DFT results

## amorphous InGaZnO4 of low density (5.24 g/cm³), In atom (neighbours O at 2.02, 2.05, 2.06 and 2.14 Å; nearest metal Zn at 3.15 Å; 2.72 Å from the defect) at interstitial H (charge 0; as H on metal; nearest metals Zn at 1.8 Å, In at 2.4 Å, Zn at 2.6 Å, In at 2.7 Å and Zn at 2.8 Å)
r2SCAN meta-GGA results
remark: a learned potential made the glass; the structure isn't a minimum in HSE06; this method's Ga and In couplings were 30 to 70% too small in two measured radicals; the isotropic part lacks core polarization; this form is never the stable one in HSE06
isotropic part of the ¹¹⁵In hyperfine tensor: -90.0 MHz
¹¹⁵In A-tensor principal value (smallest by absolute value): -88.0 MHz
¹¹⁵In hyperfine coupling tensor principal component (intermediate in magnitude): -90.0 MHz
¹¹⁵In hyperfine coupling tensor principal component (largest in magnitude): -91.0 MHz

## amorphous SiO2 film surface with an areal OH density of 4.1/nm², reaction [C7H17NO2Si]H* + Hf(NMe2)4 → [C7H17NO2Si]Hf(NMe2)3* + HNMe2 (Hf(NMe2)4 = tetrakis(dimethylamido)hafnium) at a full inhibitor layer of (3-aminopropyl)triethoxysilane (bound by APTES + H* → SiC7H18NO2* + C2H6O; 1.4 per nm²), A = 1.45 nm², P = 10 Pa
transition-state theory on r2SCAN+rVV10 results
remark: not checked against measurements; a higher saddle may lie on the way; one patch of a glass that a learned potential made; the slab has a lower form; with estimated vibrations
log10(r_net / s⁻¹) per site at 150 °C, competing reactions neglected: 0.7
log10(r_net / s⁻¹) per site at 250 °C, competing reactions neglected: 0.1
log10(r_net / s⁻¹) per site at 350 °C, competing reactions neglected: -0.4